titanite-type CaGe2O5 (C2/c), Mn substitutional on Ge, site 4e at 0 0.69 0.25 by r2SCAN with HSE06 band edges → no-phonon line energy for hole trapping by the defect in charge state 0 2.33 eV, structural relaxation energy after a defect of charge 0 captures a hole 1.19 eV, ⟨ħω⟩ (h⁺ capture, initial q = 0) 68 meV, Huang–Rhys factor S (lower bound, hole capture, q = 0) 17.5, classical NMP hole-capture barrier (initial charge state 0) 0.28 eV, PL peak position for radiative hole capture by the 0 charge state 1.14 eV
BaWTeO5F2 (P21/c), W-on-Te antisite defect by r2SCAN with HSE06 band edges → no-phonon line energy for hole trapping by the defect in charge state +1 3.21 eV, structural relaxation energy after a defect of charge +1 captures a hole 0.99 eV, ⟨ħω⟩ (h⁺ capture, initial q = +1) 78 meV, Huang–Rhys factor S (lower bound, hole capture, q = +1) 12.7, classical NMP hole-capture barrier (initial charge state +1) 1.26 eV, PL peak position for radiative hole capture by the +1 charge state 2.23 eV
cubic indium phosphide (F-43m), Ti substitutional on In by HSE06 → zero-phonon energy for electron capture at a centre of charge +1 0.83 eV, lattice reorganization energy λ (e⁻ capture, initial q = +1) 0.19 eV, mean phonon energy of the q → q − 1 electron-capture transition with q = +1 35 meV, emission peak energy for radiative electron capture in charge state +1 0.64 eV, PL FWHM (300 K, electron capture, initial charge +1) 0.25 eV
SnTa2O6 (C2/c), W on Ta's site by r2SCAN with HSE06 band edges → no-phonon line energy for hole trapping by the defect in charge state 0 2.02 eV, structural relaxation energy after a defect of charge 0 captures a hole 0.80 eV, ⟨ħω⟩ (h⁺ capture, initial q = 0) 85 meV, Huang–Rhys factor S (lower bound, hole capture, q = 0) 9.5, classical NMP hole-capture barrier (initial charge state 0) 0.46 eV, PL peak position for radiative hole capture by the 0 charge state 1.21 eV
Ba3MgNb2O9 (P-3m1), W on Nb's site by r2SCAN with HSE06 band edges (remark: further charges may be stable) → no-phonon line energy for hole trapping by the defect in charge state 0 3.59 eV, structural relaxation energy after a defect of charge 0 captures a hole 0.87 eV, ⟨ħω⟩ (h⁺ capture, initial q = 0) 79 meV, Huang–Rhys factor S (lower bound, hole capture, q = 0) 10.9, classical NMP hole-capture barrier (initial charge state 0) 2.15 eV, PL peak position for radiative hole capture by the 0 charge state 2.73 eV
MgSeO4 (Pnma), C on O's site, site 8d at 0.12 0.05 0.33 by r2SCAN with HSE06 band edges → zero-phonon energy for electron capture at a centre of charge +2 3.12 eV
rhombohedral molybdenum disulphide, Cl substitutional on S, site 3a at 0 0 0.42 by HSE06 → no-phonon line energy for hole trapping by the defect in charge state 0 0.87 eV, structural relaxation energy after a defect of charge 0 captures a hole 0.18 eV, ⟨ħω⟩ (h⁺ capture, initial q = 0) 31 meV, PL peak position for radiative hole capture by the 0 charge state 0.69 eV, PL FWHM (300 K, hole capture, initial charge 0) 0.24 eV
BaSrZn2O2Se2 (P3m1), Sr monovacancy by r2SCAN with HSE06 band edges (remark: further charges may be stable) → zero-phonon energy for electron capture at a centre of charge -1 1.84 eV, lattice reorganization energy λ (e⁻ capture, initial q = -1) 0.63 eV, mean phonon energy of the q → q − 1 electron-capture transition with q = -1 27 meV, S (Huang–Rhys, lower bound) for e⁻ capture at q = -1 23.6, classical activation energy for non-radiative electron capture by a centre of charge -1 0.59 eV, emission peak energy for radiative electron capture in charge state -1 1.22 eV
cubic Sc2O3 (Ia-3), interstitial W by r2SCAN with HSE06 band edges (remark: further charges may be stable) → no-phonon line energy for hole trapping by the defect in charge state +2 2.92 eV
BaSrO2 (R-3m), Fe substitutional on Sr by r2SCAN with HSE06 band edges → zero-phonon energy for electron capture at a centre of charge +2 2.57 eV, lattice reorganization energy λ (e⁻ capture, initial q = +2) 1.24 eV, mean phonon energy of the q → q − 1 electron-capture transition with q = +2 70 meV, S (Huang–Rhys, lower bound) for e⁻ capture at q = +2 17.7, classical activation energy for non-radiative electron capture by a centre of charge +2 0.36 eV, emission peak energy for radiative electron capture in charge state +2 1.33 eV
delafossite CuInO2 (R-3m), In on Cu's site by r2SCAN with HSE06 band edges (remark: further charges may be stable) → zero-phonon energy for electron capture at a centre of charge +2 1.17 eV, lattice reorganization energy λ (e⁻ capture, initial q = +2) 0.26 eV, mean phonon energy of the q → q − 1 electron-capture transition with q = +2 60 meV, emission peak energy for radiative electron capture in charge state +2 0.91 eV, PL FWHM (300 K, electron capture, initial charge +2) 0.33 eV
Ba3Sc4O9 (R-3m), O self-interstitial by r2SCAN with HSE06 band edges (remark: further charges may be stable) → zero-phonon energy for electron capture at a centre of charge 0 3.18 eV
barium calcium carbonate (BaCa(CO3)2) (P21/m), O self-interstitial by r2SCAN with HSE06 band edges (remark: further charges may be stable) → zero-phonon energy for electron capture at a centre of charge 0 4.30 eV
m-zirconium dioxide, Ta substitutional on Zr by r2SCAN with HSE06 band edges → no-phonon line energy for hole trapping by the defect in charge state 0 4.33 eV
cristobalite-type boron arsenate, B self-interstitial by r2SCAN with HSE06 band edges (remark: further charges may be stable) → no-phonon line energy for hole trapping by the defect in charge state 0 4.59 eV, structural relaxation energy after a defect of charge 0 captures a hole 1.17 eV, ⟨ħω⟩ (h⁺ capture, initial q = 0) 66 meV, classical NMP hole-capture barrier (initial charge state 0) 2.49 eV, PL peak position for radiative hole capture by the 0 charge state 3.42 eV, PL FWHM (300 K, hole capture, initial charge 0) 0.71 eV
BaGeTeO6 (P-6c2), Te-on-Ge antisite defect by r2SCAN with HSE06 band edges (remark: further charges may be stable) → no-phonon line energy for hole trapping by the defect in charge state 0 3.02 eV